DFT results

1. Rh3Ga4 (R-3m), Au substituting for Rh (14-fold site), 1 in 12: HSE06 near-Fermi-level density of states (DOS, window half-width ≈ 0.4 eV) 0.306 states/eV per atom
2. Ti₆VMoC₆N₂ (Pm): r2SCAN mass density 5.643 g/cc, mean nearest-neighbour distance 2.124 Å, a 5.244 Å, unit cell dimension b 3.030 Å, lattice parameter c 10.05 Å, conventional unit cell angle β 100.0 deg
3. Cr3Ge (Pm-3n), Cu substituting for Ge, 1 in 8: PET-OMat-S (machine-learned potential) ΔE_sub 1.6 eV
4. Zr₃Ir₄ (R3̄), Zn_Ir center (14-fold site), site fraction 1/16: r2SCAN near-Fermi-level density of states (DOS, window half-width ≈ 0.4 eV) 0.589 states/eV per atom
5. Ti₆GaSi (P6̄m2), Ge_Si center, site fraction 1/6: r2SCAN near-Fermi-level density of states (DOS, window half-width ≈ 0.4 eV) 0.861 states/eV per atom
6. GaBiTe₂ (R3̄m): TASK (remark: doubtful) harmonic mean of the directional hole effective masses 0.030 m₀
7. Mg2Sc2MnS6, (110) film, about 10 Å thick (on the ordered crystal's own axes), with O for the outermost S: PBEsol conduction band minimum below the vacuum level 3.0 eV
8. SnGe₁₃ (Imm2): PBEsol a 4.059 Å, unit cell dimension b 28.42 Å, lattice parameter c 5.737 Å
9. B3PAsSb (Cm), (010) surface, 8.5 Å film: PBEsol conduction band minimum below the vacuum level 4.9 eV
10. AgSn₂Sb (R3̄m): r2SCAN+SOC (remark: doubtful: it includes the strain energy of another functional's geometry) formation energy from the elements 0.1 eV per atom
11. TiSn₂PtSe₈ (P1), Seᵢ⁰ center, 24-atom host supercell: optB88-vdW near-Fermi-level density of states (DOS, window half-width ≈ 0.4 eV) 0.298 states/eV per atom
12. PdNi₅ (P3̄m1): vdW-DF-C09 near-Fermi-level density of states (DOS, window half-width ≈ 0.4 eV) 1.519 states/eV per atom, spin polarization near the Fermi level -63.67 %, maximum spin magnetic moment on a single atom 0.680 Bohr magnetons
13. Ba₄CaTa₃O₁₂ (Im3̄m), C_O center (next to 1 Ta), 8.33% C substitution: r2SCAN mean shortest interatomic distance from the doping site 1.908 Å, volume change per atom 2.681 %
14. ε-FeSi (P213), (001) surface, 4.4 Å film: PBEsol (remark: doubtful) work function Φ 4.6 eV
15. LiYS₂ (I4₁/amd), Oᵢ⁰ center, 32-atom host supercell: DD-r2SCANH calculated largest spacing between adjacent energy levels near the Fermi level 3.630 eV, calculated energy gap between occupied and unoccupied states 3.630 eV
16. Pt₇Sb (Fm3̄m), In_Sb center, 25% In substitution: SCAN near-Fermi-level density of states (DOS, window half-width ≈ 0.4 eV) 0.945 states/eV per atom
17. CaY3Pt8 (P3m1), neutral Y-on-Pt antisite (site 4 of 4), 36-atom cell: r2SCAN mean radial displacement of the defect's first coordination shell (positive outward) 0.018 Å, largest displacement magnitude among host-lattice atoms 0.280 Å
18. Ga4Al4TeSe3S4 (P3m1): PET-OMat-S+D3(BJ) (machine-learned potential) C44 8.60 GPa, ω_max(Γ) of the simulation cell 423.2 1/cm, mixing enthalpy with respect to P3m1 GaAlTeS and P3m1 GaAlSeS 1.505 meV atom⁻¹, Voigt-Reuss-Hill Poisson ratio ν_VRH 0.247
19. CsSnSb (010) surface (C2/m), film thickness 8.9 Å: PBEsol ionization potential (IP) 3.6 eV
20. tetragonal antiperovskite Li₂HOCl, sheet, N = 3 layers: rVV10 (remark: doubtful) work function Φ 8.6 eV
21. Ti₃ZnN (P6₃/mmc), N_Zn⁰ center, 30-atom cell, chemical potentials of the pure elements: r2SCAN+D3(BJ)-ATM defect formation enthalpy ΔHf 0.6 eV
22. ordered Hf₀.₂₅Zr₀.₇₅Zn₂ (P3m1), V_Zr⁰ center (next to 3 Hf, 12 Zn and 1 Zr), 36-atom host supercell: PBEsol near-Fermi-level density of states (DOS, window half-width ≈ 0.4 eV) 0.859 states/eV per atom
23. ScCoH3 (Cmcm), neutral H interstitial, 40-atom cell, from the pure elements: PBEsol defect formation enthalpy ΔHf 0.0 eV
24. RuNi₆Zn (P4/mmm): WC near-Fermi-level density of states (DOS, window half-width ≈ 0.4 eV) 1.393 states/eV per atom
25. BaScAgSe₃ (P2₁/m): r2SCAN atomic volume 26 Å3/atom
26. TaRuCo (P6₃/mmc): HSE06 near-Fermi-level density of states (DOS, window half-width ≈ 0.4 eV) 0.384 states/eV per atom
27. Sc₂Te₃ (scandium sesquitelluride) (Fddd): HSE06 calculated energy gap 0.7 eV
28. laitakarite (Bi4Se3) (R-3m), Fe substituting for Bi (3-fold site), 6.25% Fe: rVV10 (remark: doubtful) total spin moment per cell 2.926 Bohr magnetons
29. HfLi₃AuHg (P3m1): r2SCAN atomic volume 18 Å3/atom
30. SrCaNF (R3m), Cl substituting for F, 1 in 13: r2SCAN a 3.657 Å, lattice parameter c 18.05 Å, average distance from the dopant site to its 6 nearest neighbors 2.831 Å, volume change per atom 2.129 %
31. stannite Cu2CdSiTe4 (I-42m), V substituting for Cd, 1 in 4: r2SCAN a 6.145 Å, lattice parameter c 11.78 Å, average distance from the dopant site to its 4 nearest neighbors 2.728 Å, volume change per atom -0.759 %
32. VMnAl2 (F-43m), (110) surface, 4.1 Å film: PBEsol net spin moment 0.4 Bohr magnetons per atom